First-principles data

crystal  space group  case  method  remark  result
β-FeSi₂  -  antimony substitutional on silicon, 16g site at (0.13, 0.23, 0.45)  r2SCAN with HSE06 band edges  further charges may be stable  transition level above valence band (+1/0) 1.36 eV; transition level below conduction band (+1/0) 0.24 eV
OsTe2  Pnnm  As on Te's site  HSE06 hybrid DFT  further charges may be stable  transition level above valence band (+1/-1) 0.11 eV; transition level below conduction band (+1/-1) 1.01 eV
Ti₂Ir₂BiAs  Pm, monoclinic  titanium vacancy, 1b site (0.61, 0.5, 0.88)  r2SCAN with HSE06 band edges  further charges may be stable  transition level above valence band (+1/0) 0.28 eV; transition level below conduction band (+1/0) 0.96 eV; transition level above valence band (0/-1) 0.30 eV; transition level below conduction band (0/-1) 0.94 eV; transition level above valence band (-3/-4) 0.56 eV; transition level below conduction band (-3/-4) 0.68 eV
SrCuSeF  P4/nmm, tetragonal  fluorine vacancy  r2SCAN with HSE06 band edges  -  transition level above valence band (+1/0) 1.67 eV; transition level below conduction band (+1/0) 0.81 eV
Be₂Ge₂AsP₃  C2, monoclinic  phosphorus vacancy, 2b site (0, 0.78, 0.5)  r2SCAN with HSE06 band edges  -  transition level above valence band (+1/0) 0.65 eV; transition level below conduction band (+1/0) 0.83 eV; transition level above valence band (0/-1) 1.03 eV; transition level below conduction band (0/-1) 0.45 eV
A-type La₂O₃  -  vacancy–strontium defect pair (V_La–Sr_La)  PBE0  the host may rearrange around Sr_La–v_La(-2)  transition level above valence band (-2/-4) 2.19 eV
tetragonal SrZrO₃  -  oxygen vacancy, 4a site at (0, 0, 0.25)  HSE06 hybrid DFT  further charges may be stable; The perfect crystal gains by a distortion that a defect or a carrier set off in another calculation, so it is probably unstable at 0 K, and these numbers are for the undistorted form  transition level above valence band (+2/+1) 3.72 eV; transition level below conduction band (+2/+1) 1.50 eV; transition level above valence band (+1/0) 4.28 eV; transition level below conduction band (+1/0) 0.94 eV
cubic BAs  F4̄3m, cubic  boron vacancy  r2SCAN with HSE06 band edges  further charges may be stable  transition level above valence band (0/-1) 0.77 eV; transition level below conduction band (0/-1) 1.06 eV; transition level above valence band (-1/-2) 1.24 eV; transition level below conduction band (-1/-2) 0.60 eV
Cu2GaAlO4  P-3m1  Ga on Cu's site  r2SCAN with HSE06 band edges  further charges may be stable  transition level above valence band (+2/+1) 0.67 eV; transition level below conduction band (+2/+1) 2.22 eV; transition level above valence band (+1/0) 1.36 eV; transition level below conduction band (+1/0) 1.52 eV
α-BeI2  Ibam  O on I's site  r2SCAN+rVV10 with HSE06 band edges  further charges may be stable  transition level above valence band (0/-1) 1.85 eV; transition level below conduction band (0/-1) 2.92 eV
HfO2  Pca21  Sr on Hf's site next to Ta on Hf's site  HSE06 hybrid DFT  -  transition level above valence band (-1/-2) 4.98 eV; transition level below conduction band (-1/-2) 1.11 eV
cubic Sc₂O₃  Ia3̄, cubic  hydrogen–vacancy defect pair (Hᵢ–V_Sc)  PBE0  -  transition level above valence band (0/-2) 1.88 eV; transition level above valence band (-2/-4) 5.55 eV
zinc blende GaAs  -  vacancy–nitrogen defect pair (V_As–N_As)  HSE06 hybrid DFT  N_As–v_As(-3) can rearrange into a lower defect; N_As–v_As can rearrange into a lower defect; at or just beyond a band edge in HSE06  transition level above valence band (-1/-3) 1.37 eV; transition level below conduction band (-1/-3) -0.02 eV
MgCd3Te4  I-42m  Cd vacancy, site 4d at 0 0.5 0.25  r2SCAN+rVV10 with HSE06 band edges  further charges may be stable  transition level above valence band (+2/0) 0.22 eV; transition level below conduction band (+2/0) 1.79 eV; transition level above valence band (-1/-2) 0.93 eV; transition level below conduction band (-1/-2) 1.08 eV
Ca₂Mg₂GeSi  P4mm, tetragonal  calcium vacancy, 1a site at (0, 0, 0)  r2SCAN with HSE06 band edges  -  transition level above valence band (0/-1) 0.01 eV; transition level below conduction band (0/-1) 0.48 eV; transition level above valence band (-1/-2) 0.04 eV; transition level below conduction band (-1/-2) 0.45 eV
Mg₂NF  I4₁/amd, tetragonal  fluorine vacancy  DD-RSH-CAM  -  transition level above valence band (+1/0) 3.09 eV; transition level below conduction band (+1/0) 1.80 eV; transition level above valence band (0/-1) 3.91 eV; transition level below conduction band (0/-1) 0.97 eV
Na₂S₂O₃  P2₁/c, monoclinic  sulfur vacancy, Wyckoff position 4e at (0.29, 0.1, 0.48)  HSE06 hybrid DFT  further charges may be stable  transition level above valence band (+1/0) 0.87 eV; transition level below conduction band (+1/0) 4.81 eV; transition level above valence band (0/-2) 4.47 eV; transition level below conduction band (0/-2) 1.21 eV
AgZnGaTe₃  Cm, monoclinic  gallium vacancy  HSE06 hybrid DFT  further charges may be stable  transition level above valence band (-2/-3) 0.77 eV; transition level below conduction band (-2/-3) 0.21 eV
Lu₃Ga₅O₁₂ garnet  -  zirconium substitutional on lutetium  r2SCAN with HSE06 band edges  further charges may be stable  transition level above valence band (+1/0) 4.45 eV; transition level below conduction band (+1/0) 0.75 eV
Pb₂Ti₃O₈  C2/m, monoclinic  niobium substitutional on titanium, site multiplicity 4, Wyckoff letter h, frac. coords 0 0.26 0.5  HSE06 hybrid DFT  further charges may be stable  transition level above valence band (+1/0) 2.29 eV; transition level below conduction band (+1/0) 0.52 eV
wurtzite AlN  P63mc  Hf on Al's site next to Ti on Al's site  r2SCAN meta-GGA  at or just beyond a band edge in HSE06  transition level above valence band (-1/-2) 5.11 eV
InAl₇N₈  Cm, monoclinic  magnesium substitutional on indium  r2SCAN with HSE06 band edges  further charges may be stable  transition level above valence band (0/-1) 0.96 eV; transition level below conduction band (0/-1) 3.57 eV
Sr3ScP3  P21/c  Zr on Sc's site  HSE06 hybrid DFT  -  transition level above valence band (+1/0) 1.72 eV; transition level below conduction band (+1/0) 0.63 eV
Y₂ZnO₄  C2/m, monoclinic  oxygen vacancy, atomic position 4i: 0.08, 0, 0.65  r2SCAN with HSE06 band edges  further charges may be stable  transition level above valence band (+2/+1) 3.59 eV; transition level below conduction band (+2/+1) 1.04 eV; transition level above valence band (+1/0) 4.16 eV; transition level below conduction band (+1/0) 0.47 eV